Computed values

When the barium bismuth oxide Ba3Bi2O6 (space group I4/mmm, no. 139) is calculated with r²SCAN shifted to the HSE06 gap, the refractive index at 589 nm (across c) is 2.60 and the refractive index at 589 nm (along c) is 2.32.

We ran r²SCAN+rVV10 shifted to the HSE06 gap on C12H15ClO3 (space group P21) and found that its refractive index at 589 nm (at 6° from c) is 1.66, its refractive index at 589 nm (nearly perpendicular to the bc plane) is 1.68 and its refractive index at 589 nm (along b) is 1.71.

We ran r²SCAN+rVV10 shifted to the HSE06 gap on C10H10Na2O8S2 (space group P21/c, no. 14) and found that its refractive index at 589 nm (along c) is 1.71, its refractive index at 589 nm (along b) is 1.84 and its refractive index at 589 nm (perpendicular to the bc plane) is 1.87.

We ran r²SCAN+rVV10 shifted to the HSE06 gap on (H3O)SO3Cl (space group Pnma) and found that its refractive index at 589 nm (along a) is 1.63, its refractive index at 589 nm (along b) is 1.58 and its refractive index at 589 nm (along c) is 1.63.